Computed values

We ran r²SCAN with semicore states on an O atom (bonded to 4 Zn at 1.93 to 2.10 Å) in a-In–Ga–Zn–O with cation ratio In:Ga:Zn = 1:1:4 (defect-free, quenched sample 5) (remark: such values missed their lab check; a learned potential made the glass) and found that its ¹⁷O quadrupolar coupling constant C_Q is 2.57 MHz. When an O atom (bonded to 1 In and 3 Ga at 1.86 to 2.39 Å) in amorphous InGaO_x (In/Ga = 1/5) (defect-free, quenched sample 4) is calculated with LAK on r²SCAN geometries (remark: such values missed their lab check; a learned potential made the glass), the ¹⁷O quadrupolar coupling constant C_Q is 3.50 MHz. We ran r²SCAN on an O atom (bonded to 1 In, 1 Ga and 2 Zn; 2.56 Å from the defect) at an O vacancy holding one H (charge -1; as H on metal; the missing O was bonded to 2 In and 2 Zn; nearest metals Zn at 1.9 Å, In at 2.2 Å, In at 2.3 Å, Zn at 2.3 Å and Zn at 3.0 Å) in a-In–Ga–Zn–O with cation ratio In:Ga:Zn = 3:1:1 (remark: such values missed their lab check; a learned potential made the glass; it may ionize in a larger cell; metals trap two of the electrons, and in HSE06 such forms are almost never as stable as charge +1) and found that its ¹⁷O quadrupolar coupling constant C_Q is 2.94 MHz and its asymmetry parameter of the nuclear quadrupole interaction is 0.48. When an O atom (bonded to 3 Ga; 3.14 Å from the defect) at an O vacancy holding two H (charge 0; as two H on metals; the missing O was bonded to 2 In and 2 Ga; nearest metals Ga at 2.2 Å, Ga at 2.2 Å, In at 2.3 Å, In at 2.8 Å and In at 3.4 Å) in amorphous InGaO_x (In/Ga = 1/1) is calculated with LAK on r²SCAN geometries (remark: such values missed their lab check; a learned potential made the glass), the ¹⁷O quadrupolar coupling constant C_Q is 3.66 MHz. When an O atom (bonded to 1 In and 2 Ga; 3.96 Å from the defect) at interstitial H (charge -1; as a hydroxyl; nearest metals Ga at 2.5 Å, Zn at 2.7 Å, In at 2.7 Å, Ga at 3.0 Å and In at 3.0 Å) in a-In–Ga–Zn–O with cation ratio In:Ga:Zn = 1:4:1 is calculated with HSE06 on r²SCAN geometries (remark: such values missed their lab check; a learned potential made the glass; it may ionize in a larger cell; metals trap two of the electrons, and in HSE06 such forms are almost never as stable as charge +1; includes a lasting rearrangement of the glass), the ¹⁷O quadrupolar coupling constant C_Q is 3.08 MHz. We ran LAK on r²SCAN geometries on an O atom (bonded to 1 In, 1 Ga and 2 Zn at 1.86 to 2.25 Å) in amorphous In-Ga-Zn oxide (In:Ga:Zn = 5:1:6) (defect-free, quenched sample 7) (remark: such values missed their lab check; a learned potential made the glass; the sign means little, as η is near 1) and found that its ¹⁷O quadrupolar coupling constant C_Q is 3.64 MHz. We ran r²SCAN on an O atom (bonded to 1 In and 2 Ga; 2.89 Å from the defect) at interstitial H (charge -1; as a hydroxyl; nearest metals Ga at 2.5 Å, In at 2.6 Å, Ga at 2.8 Å, In at 2.9 Å and Ga at 2.9 Å) in amorphous InGaO_x (In/Ga = 1/2) (remark: such values missed their lab check; a learned potential made the glass; metals trap two of the electrons, and in HSE06 such forms are almost never as stable as charge +1; includes a lasting rearrangement of the glass) and found that its ¹⁷O quadrupolar coupling constant C_Q is 5.29 MHz and its asymmetry parameter of the nuclear quadrupole interaction is 0.60. We ran r²SCAN on an O atom (bonded to 2 In and 2 Zn; 3.76 Å from the defect) at interstitial H (charge -1; as a hydroxyl; nearest metals Zn at 2.3 Å, Zn at 2.4 Å, In at 2.5 Å, Zn at 2.7 Å and Ga at 2.8 Å) in amorphous In-Ga-Zn oxide (In:Ga:Zn = 5:1:3) (remark: such values missed their lab check; a learned potential made the glass; the structure isn't a minimum in HSE06; it may ionize in a larger cell; metals trap two of the electrons, and in HSE06 such forms are almost never as stable as charge +1; includes a lasting rearrangement of the glass; the sign means little, as η is near 1) and found that its ¹⁷O quadrupolar coupling constant C_Q is -1.52 MHz and its asymmetry parameter of the nuclear quadrupole interaction is 0.94. When an O atom (bonded to 1 In and 2 Ga; 3.51 Å from the defect) at an O vacancy with one H 2.3 Å away (charge -1; as H on metal; the missing O was bonded to 1 In and 2 Ga; the metals nearest to the vacant site are Ga at 1.7 Å, In at 1.7 Å, Ga at 2.2 Å, Zn at 3.2 Å and In at 3.2 Å) in a-In–Ga–Zn–O with cation ratio In:Ga:Zn = 2:1:1 is calculated with r²SCAN (remark: such values missed their lab check; a learned potential made the glass; it may ionize in a larger cell; metals trap two of the electrons, and in HSE06 such forms are almost never as stable as charge +1), the ¹⁷O quadrupolar coupling constant C_Q is 4.78 MHz and the asymmetry parameter of the nuclear quadrupole interaction is 0.25. We ran HSE06 on r²SCAN geometries on an O atom (bonded to 3 In and 1 Ga; 2.99 Å from the defect) at an O vacancy holding one H (charge +1; as H on metal; the missing O was bonded to 2 In and 2 Ga; nearest metals Ga at 1.8 Å, In at 2.2 Å, Ga at 2.3 Å, In at 2.4 Å and Ga at 3.4 Å) in amorphous InGaO_x (In/Ga = 2/1) (remark: such values missed their lab check; a learned potential made the glass; the structure isn't a minimum in HSE06; the sign means little, as η is near 1) and found that its ¹⁷O quadrupolar coupling constant C_Q is 3.31 MHz. We ran LAK on r²SCAN geometries on an O atom (bonded to 3 In and 1 Zn; 3.23 Å from the defect) at an O vacancy holding one H (charge -1; as H on metal; the missing O was bonded to 3 In; nearest metals In at 2.0 Å, In at 2.1 Å, In at 2.3 Å, In at 3.1 Å and In at 3.3 Å) in amorphous In-Ga-Zn oxide (In:Ga:Zn = 4:1:1) (remark: such values missed their lab check; a learned potential made the glass; metals trap two of the electrons, and in HSE06 such forms are almost never as stable as charge +1; includes a lasting rearrangement of the glass) and found that its ¹⁷O quadrupolar coupling constant C_Q is -2.35 MHz. We ran LAK on r²SCAN geometries on an O atom (bonded to 1 In and 3 Zn; 2.73 Å from the defect) at an O vacancy holding two H (charge +2; as one H on metal and a hydroxyl; the missing O was bonded to 1 In and 3 Zn; nearest metals Zn at 1.7 Å, In at 1.9 Å, Zn at 2.2 Å, Zn at 2.7 Å and In at 3.3 Å) in amorphous InZnO_x (In/Zn = 1/2) (remark: such values missed their lab check; a learned potential made the glass) and found that its ¹⁷O quadrupolar coupling constant C_Q is -3.46 MHz. When an O atom (bonded to 4 In; 2.96 Å from the defect) at an O vacancy with one H 3.1 Å away (charge -1; as H on metal; the missing O was bonded to 3 In; the metals nearest to the vacant site are In at 1.5 Å, In at 2.1 Å, In at 2.4 Å, Zn at 2.4 Å and In at 3.6 Å) in amorphous InZnO_x (In/Zn = 2/1) is calculated with r²SCAN (remark: such values missed their lab check; a learned potential made the glass; it may ionize in a larger cell; metals trap two of the electrons, and in HSE06 such forms are almost never as stable as charge +1; includes a lasting rearrangement of the glass), the ¹⁷O quadrupolar coupling constant C_Q is 1.06 MHz and the asymmetry parameter of the nuclear quadrupole interaction is 0.73. We ran r²SCAN on an O atom (bonded to 2 In and 2 Ga; 3.86 Å from the defect) at an O vacancy (charge +2; the missing O was bonded to 4 In; nearest metals In at 2.3 Å, In at 2.4 Å, In at 2.5 Å, In at 2.6 Å and Ga at 3.5 Å) in amorphous In-Ga-Zn oxide (In:Ga:Zn = 3:1:2) (remark: such values missed their lab check; a learned potential made the glass) and found that its ¹⁷O quadrupolar coupling constant C_Q is 3.86 MHz and its asymmetry parameter of the nuclear quadrupole interaction is 0.50. We ran HSE06 on r²SCAN geometries on an O atom (bonded to 1 In, 1 Ga and 2 Zn; 3.70 Å from the defect) at an O vacancy (charge 0; the missing O was bonded to 1 Ga and 3 Zn; nearest metals Zn at 1.7 Å, Zn at 1.7 Å, Zn at 1.9 Å, Ga at 2.1 Å and Ga at 3.3 Å) in a-In–Ga–Zn–O with cation ratio In:Ga:Zn = 1:3:6 (remark: such values missed their lab check; a learned potential made the glass) and found that its ¹⁷O quadrupolar coupling constant C_Q is 3.19 MHz. When an O atom (bonded to 3 Ga; 3.82 Å from the defect) at interstitial H (charge -1; as H on metal; nearest metals Zn at 1.6 Å, Ga at 1.7 Å, Ga at 3.0 Å, Ga at 3.1 Å and Ga at 3.6 Å) in amorphous GaZnO_x (Ga/Zn = 5/1) is calculated with LAK on r²SCAN geometries (remark: such values missed their lab check; a learned potential made the glass; usually not the lowest form at this charge), the ¹⁷O quadrupolar coupling constant C_Q is 5.30 MHz. We ran r²SCAN on an O atom (neighbours Ga at 1.89 Å (which has 4 O), Zn at 1.99 Å (4 O), Zn at 2.00 Å (4 O), Zn at 2.05 Å (4 O); 3.89 Å from the defect) at an O vacancy holding one H (charge +1; as H on metal; the missing O was bonded to 1 Ga and 3 Zn; nearest metals Ga at 1.8 Å, Zn at 2.3 Å, Zn at 2.4 Å, Zn at 2.5 Å and Zn at 3.6 Å) in amorphous Ga-Zn oxide (Ga:Zn = 1:2) (remark: such values missed their lab check; a learned potential made the glass) and found that its ¹⁷O quadrupolar coupling constant C_Q is -2.09 MHz and its asymmetry parameter of the nuclear quadrupole interaction is 0.07. When an O atom (bonded to 3 In and 1 Ga; 2.54 Å from the defect) at an O vacancy with one H 2.0 Å away (charge -1; as H on metal; the missing O was bonded to 1 In and 2 Ga; the metals nearest to the vacant site are In at 1.5 Å, Ga at 2.0 Å, Ga at 2.6 Å, Zn at 3.3 Å and Ga at 3.4 Å) in a-In–Ga–Zn–O with cation ratio In:Ga:Zn = 2:3:1 is calculated with LAK on r²SCAN geometries (remark: such values missed their lab check; a learned potential made the glass; it may ionize in a larger cell; metals trap two of the electrons, and in HSE06 such forms are almost never as stable as charge +1), the ¹⁷O quadrupolar coupling constant C_Q is -3.46 MHz. When an O atom (bonded to 1 Ga and 3 Zn; 3.11 Å from the defect) at an O vacancy (charge 0; the missing O was bonded to 1 Ga and 3 Zn; nearest metals Zn at 1.4 Å, Zn at 1.8 Å, Zn at 2.1 Å, Ga at 2.2 Å and Ga at 3.5 Å) in amorphous Ga-Zn oxide (Ga:Zn = 1:1) is calculated with HSE06 on r²SCAN geometries (remark: such values missed their lab check; a learned potential made the glass), the ¹⁷O quadrupolar coupling constant C_Q is -3.23 MHz. When an O atom (bonded to 4 Zn; 3.29 Å from the defect) at interstitial H (charge +1; as a hydroxyl; nearest metals Zn at 2.4 Å, Zn at 2.5 Å, Zn at 2.5 Å, Zn at 2.6 Å and Zn at 2.6 Å) in amorphous InZnO_x (In/Zn = 1/5) is calculated with LAK on r²SCAN geometries (remark: such values missed their lab check; a learned potential made the glass; includes a lasting rearrangement of the glass), the ¹⁷O quadrupolar coupling constant C_Q is -2.25 MHz. We ran r²SCAN on an O atom (bonded to 3 Ga; 2.84 Å from the defect) at an O vacancy holding one H (charge +1; as H on metal; the missing O was bonded to 3 Ga; nearest metals Ga at 1.9 Å, Ga at 2.2 Å, Ga at 2.2 Å, Ga at 3.2 Å and Ga at 3.4 Å) in amorphous form of Ga2O3 (remark: such values missed their lab check; a learned potential made the glass; the sign means little, as η is near 1) and found that its ¹⁷O quadrupolar coupling constant C_Q is 4.70 MHz and its asymmetry parameter of the nuclear quadrupole interaction is 0.90. We ran LAK on r²SCAN geometries on an O atom (bonded to 4 In at 2.09 to 2.41 Å) in amorphous InGaO_x (In/Ga = 3/1) (defect-free, quenched sample 8) (remark: such values missed their lab check; a learned potential made the glass; the sign means little, as η is near 1) and found that its ¹⁷O quadrupolar coupling constant C_Q is 2.86 MHz. We ran LAK on r²SCAN geometries on an O atom (bonded to 4 In and 1 Zn at 2.11 to 2.47 Å) in amorphous In-Zn oxide (In:Zn = 5:1) (defect-free, quenched sample 3) (remark: such values missed their lab check; a learned potential made the glass) and found that its ¹⁷O quadrupolar coupling constant C_Q is -2.50 MHz. When an O atom (bonded to 1 Ga and 3 Zn; to 1 Ga and 2 Zn without the defect; 3.43 Å from the defect) at interstitial H (charge -1; as H on metal; nearest metals Ga at 1.6 Å, Zn at 2.1 Å, Ga at 2.3 Å, Ga at 2.9 Å and Ga at 3.1 Å) in amorphous Ga-Zn oxide (Ga:Zn = 2:1) is calculated with r²SCAN (remark: such values missed their lab check; a learned potential made the glass; usually not the lowest form at this charge; includes a lasting rearrangement of the glass; the sign means little, as η is near 1), the ¹⁷O quadrupolar coupling constant C_Q is 3.32 MHz and the asymmetry parameter of the nuclear quadrupole interaction is 0.92. When an O atom (bonded to 2 In, 1 Ga and 1 Zn; 2.63 Å from the defect) at interstitial H (charge +1; as a hydroxyl; nearest metals Ga at 2.4 Å, In at 2.5 Å, In at 2.5 Å, Zn at 2.7 Å and Ga at 2.9 Å) in amorphous In-Ga-Zn oxide (In:Ga:Zn = 1:3:2) is calculated with LAK on r²SCAN geometries (remark: such values missed their lab check; a learned potential made the glass), the ¹⁷O quadrupolar coupling constant C_Q is -2.60 MHz. When an O atom (bonded to 1 In, 1 Ga and 2 Zn; 2.50 Å from the defect) at an O vacancy holding two H (charge 0; as two H on metals; the missing O was bonded to 1 In, 1 Ga and 2 Zn; nearest metals In at 2.1 Å, Zn at 2.1 Å, Zn at 2.1 Å, Ga at 2.5 Å and Zn at 3.4 Å) in a-In–Ga–Zn–O with cation ratio In:Ga:Zn = 1:1:2 is calculated with r²SCAN (remark: such values missed their lab check; a learned potential made the glass), the ¹⁷O quadrupolar coupling constant C_Q is -2.76 MHz and the asymmetry parameter of the nuclear quadrupole interaction is 0.79. When an O atom (bonded to 3 In; 3.89 Å from the defect) at an O vacancy (charge +2; the missing O was bonded to 1 In, 1 Ga and 2 Zn; nearest metals Zn at 2.2 Å, Zn at 2.4 Å, Ga at 2.5 Å, In at 2.6 Å and Ga at 3.5 Å) in amorphous form of InGaZnO4 is calculated with r²SCAN (remark: such values missed their lab check; a learned potential made the glass), the ¹⁷O quadrupolar coupling constant C_Q is 4.27 MHz and the asymmetry parameter of the nuclear quadrupole interaction is 0.77. We ran HSE06 on r²SCAN geometries on an O atom (bonded to 3 In and 1 Zn; 2.47 Å from the defect) at interstitial H (charge -1; as a hydroxyl; nearest metals In at 2.6 Å, In at 2.6 Å, Zn at 2.8 Å, In at 2.9 Å and Zn at 3.1 Å) in amorphous In-Ga-Zn oxide (In:Ga:Zn = 2:1:2) (remark: such values missed their lab check; a learned potential made the glass; it may ionize in a larger cell; metals trap two of the electrons, and in HSE06 such forms are almost never as stable as charge +1) and found that its ¹⁷O quadrupolar coupling constant C_Q is 2.82 MHz. When an O atom (bonded to 3 In; 2.82 Å from the defect) at an O vacancy (charge +2; the missing O was bonded to 3 In and 1 Ga; nearest metals Ga at 2.2 Å, In at 2.3 Å, In at 2.8 Å and Ga at 3.9 Å) in a-In–Ga–Zn–O with cation ratio In:Ga:Zn = 10:1:1 is calculated with HSE06 on r²SCAN geometries (remark: such values missed their lab check; a learned potential made the glass; includes a lasting rearrangement of the glass), the ¹⁷O quadrupolar coupling constant C_Q is -4.95 MHz. When an O atom (bonded to 3 In and 1 Ga at 1.89 to 2.37 Å) in a-In–Ga–Zn–O with cation ratio In:Ga:Zn = 3:2:1 (defect-free, quenched sample 7) is calculated with r²SCAN with semicore states (remark: such values missed their lab check; a learned potential made the glass), the ¹⁷O quadrupolar coupling constant C_Q is 3.69 MHz. When an O atom (bonded to 3 In; to 4 In without the defect; 1.44 Å from the defect) at interstitial H (charge -1; as a hydroxyl; nearest metals In at 2.5 Å, In at 2.7 Å, In at 2.8 Å, In at 2.9 Å and In at 2.9 Å) in amorphous form of In2O3 is calculated with LAK on r²SCAN geometries (remark: such values missed their lab check; a learned potential made the glass; it may ionize in a larger cell; metals trap two of the electrons, and in HSE06 such forms are almost never as stable as charge +1; includes a lasting rearrangement of the glass), the ¹⁷O quadrupolar coupling constant C_Q is 2.99 MHz.